First-principles data

[harmonic transition-state theory on r²SCAN+rVV10//rev-vdW-DF2] AlCl₄(ads) → AlCl₃(ads) + Cl(ads) on RuAl(110) with mixed Al/Ru termination (remark: the same calculation in rev-vdW-DF2 missed its lab check on barriers; the slab's lower magnetic state isn't used): log10 of the forward rate constant in s⁻¹ (200 °C) = 10.3, log10 of the forward rate constant in s⁻¹ (300 °C) = 10.7, log10 of the forward rate constant in s⁻¹ (400 °C) = 10.9, log10 of the backward rate constant in s⁻¹ (300 °C, per site at unit coverages) = 4.8
[r²SCAN+rVV10] diamond C(111):H surface (one H per top-layer C), band of the symmetric N-C stretch of CH3 bonded to N (mixed with the motion of the slab's own bonds; 4 modes per cell) at the reacting site after the step C-H* + Hf(NMe2)4 → C-Hf(NMe2)3* + HNMe2, in-plane cell area of 0.9 nm² (remark: the product may have lower forms; less sure, as it couples to atoms that were held): harmonic wavenumber (intensity-weighted mean) = 966 cm-1, harmonic wavenumber with D in place of H = 852 cm-1
[r2SCAN meta-GGA] 4H-silicon carbide, pair made of a C-site vacancy and C-site S, 4H, q = +1, Cs symmetry: mean distance from S to 3 Si neighbours (for the defect's S) = 2.157 Å, net spin moment = 1 μB
[HSE06 hybrid DFT] zinc-blende aluminum phosphide, Al-site Pd (remark: less sure for a partly filled d or f shell; a charge may not be stable): transition level above valence band (-1/-2) = 1.99 eV, transition level below conduction band (-1/-2) = 0.30 eV
[r²SCAN on r²SCAN+rVV10 geometries] clean W(110) surface, surface W atom (bonded to 10 W, and to Cl of the adsorbate; level with the adsorbate-free surface's top heavy atom; one of 6 alike) beside reacted SOCl2 (split into S (on W), O (on W) and 2 × Cl (on W)), coverage = 0.88/nm2 (remark: other products may be lower): Bader charge of W (ground state) = 0.10 e, Bader charge of W (with the core hole, counting its charge) = -0.46 e, range of the initial-state W 4f7/2 shifts over the like atoms (highest less lowest) = 0.06 eV
[r2SCAN meta-GGA] Ni2Si [Pnma], Bi migration by the vacancy mechanism, starting from Bi on Ni's site and a vacancy of Ni, whose lowest pair has Bi moved to Si's site, axes b < a < c, rich limits set by the pure elements or spontaneous vacancies, ignoring other compounds (remark: this method missed its lab check; an upper bound; diffusion in real samples may be far faster): activation energy of diffusion with equilibrium vacancies (Ni-rich) = 1.85 eV, activation energy of diffusion with equilibrium vacancies (Si-rich) = 1.06 eV
[RPBE at r²SCAN's lattice] aluminum nitride, pair made of an interstitial H atom and Al-site Hf, charge 0, Cs symmetry, local vibrational mode: the 2nd highest of 3: harmonic wavenumber = 1451 cm-1
[HISS] vacant O site with 2 N occupying 2 adjacent O sites, near the amorphous Al₂O₃/amorphous InGaZnO₄ interface, depth in a-Al₂O₃ = 0.4 Å, relative to interface 2 (remark: one site in one model; shallow levels aren't counted; involves a charge at which two N have bonded as N2 or its anion; the defect moves or rebonds away from this site; includes a wider rearrangement of the stack): stable charge with the Fermi level at the VBM of amorphous InGaZnO4 = 6 e
[r2SCAN meta-GGA] reduced-density amorphous InGaZnO₄ (ρ = 5.24 g cm⁻³), Zn atom (bonded to 4 O; 3.40 Å from the defect) at interstitial H (charge +1; as a hydroxyl; nearest metals Ga at 2.4 Å, In at 2.6 Å, Zn at 2.7 Å, Ga at 2.9 Å and Zn at 3.4 Å) (remark: not checked against measurements; a learned potential made the glass; without the cell's charged background, about 0.2 eV higher per unit of positive charge; with the core hole its sign may differ): initial-state Zn 1s binding-energy shift (relative to its element's mean in the defect-free film) = -0.16 eV, initial-state Zn 1s binding-energy shift (relative to the same atom without the defect) = -0.01 eV
[DD-PBE0 on HSE06 geometries] α-alumina [R3̄c], pair made of an interstitial Cu atom and Al-site Ca, charge +1, spin 1/2, about C1 symmetry, nucleus: O with 4 Al at 1.93 to 2.10 Å and 1 Cu at 2.02 Å, 2.02 Å from the atom with the most spin: isotropic ¹⁷O hyperfine coupling a = -13.0 MHz, axial ¹⁷O hyperfine coupling b (A∥ = a + 2b) = -6.20 MHz, quadrupole coupling eQVzz/h of ¹⁷O = 1.94 MHz, net spin on the atom (in its Voronoi cell) = 0.026 electrons
[HSE06 hybrid DFT] gallium phosphide, pair made of a P-site vacancy and Ga-site Si, charge -1, spin 1/2, about C1 symmetry, nucleus: Ga with 3 P at 2.39 to 2.41 Å, with the most spin (remark: a lower, rearranged state exists): net spin on the atom (in its Voronoi cell) = 0.399 electrons, net s spin on the atom (in its PAW sphere) = 0.148 electrons, net p spin on the atom (in its PAW sphere) = 0.179 electrons, net d spin on the atom (in its PAW sphere) = -0.002 electrons
[r2SCAN meta-GGA] bare β-Si3N4(10-10), recoil ejection of Si from the surface, momentum imparted along the outward normal to Si lying 0.08 Å below the uppermost atom and held to the surface by 3 Si-N bonds, 1.32 nm² surface cell at 0 K: mean length of its Si-N bonds to the surface (before the kick) = 1.64 Å, Bader charge of the kicked Si (before the kick) = 2.96 e, mean Bader charge of the N bonded to it (before the kick) = -2.28 e